Computed values

When a (100)-oriented surface of NbTaTi2N4 [#139] (thickness t = 6.5 Å) is calculated with DFT (r2SCAN), the specific surface energy is 1.48 J/m². We ran HISS on a (100)-oriented surface of Zn3Sr [#59] (thickness t = 10.7 Å) (remark: doubtful: it includes the strain energy of another functional's geometry) and found that its specific surface energy is 0.83 J/m². When the (010) surface of LiLa2SbO6 [P21/c] (8.6 Å film) is calculated with vdW-DF-cx (remark: doubtful: it includes the strain energy of another functional's geometry), the specific surface energy is 1.50 J/m². We ran optB88-vdW on a (101)-oriented surface of Sn2Ta [#140] (thickness t = 4.3 Å) (remark: doubtful: it includes the strain energy of another functional's geometry) and found that its specific surface energy is 0.89 J/m². When a (110)-oriented surface of Ru2HfGe [#225] (thickness t = 8.8 Å) is calculated with DFT (r2SCAN), the specific surface energy is 2.22 J/m². When the (010) surface of MgSbSe2I [C2/m] (4.0 Å film) is calculated with DFT (PBEsol), the specific surface energy is 0.25 J/m². When a (10-10)-oriented surface of SrRa2Po3 [#164] (thickness t = 13.1 Å) is calculated with hybrid DFT (HSE06) (remark: doubtful: it includes the strain energy of another functional's geometry), the specific surface energy is 0.63 J/m². We ran PET-OMAD-S (machine-learned potential) on a (110)-oriented surface of Ga4PdSc5 [#123] (thickness t = 4.7 Å) and found that its specific surface energy is 1.31 J/m². We ran optB86b-vdW on a (001)-oriented surface of Sn6Au2Mn [#71] (thickness t = 21.4 Å) (remark: doubtful: it includes the strain energy of another functional's geometry) and found that its specific surface energy is 0.60 J/m². When the (100) surface of Ti6MoCu [I4/mmm] (4.3 Å film) is calculated with DFT (r2SCAN), the specific surface energy is 1.87 J/m². We ran DFT (PBEsol) on the (11-20) surface of Zr6AlN [R-3] (4.2 Å film) and found that its specific surface energy is 1.88 J/m². When a (110)-oriented surface of BiCa2As [#123] (thickness t = 10.0 Å) is calculated with DFT (PBEsol), the specific surface energy is 0.61 J/m². When the (010) surface of Ca2GaSi [Amm2] (6.6 Å film) is calculated with vdW-DF-cx (remark: doubtful: it includes the strain energy of another functional's geometry), the specific surface energy is 1.22 J/m². When a (110)-oriented surface of ReSeTe [#216] (thickness t = 9.0 Å) is calculated with DFT (PBEsol), the specific surface energy is 1.20 J/m². We ran mBEEF on a (11-20)-oriented surface of TlKO2 [#166] (thickness t = 3.4 Å) (remark: doubtful: it includes the strain energy of another functional's geometry) and found that its specific surface energy is 0.40 J/m². When the (100) surface of HfZrZn4 [Immm] (8.5 Å film) is calculated with PET-OMAD-S (machine-learned potential), the specific surface energy is 1.70 J/m².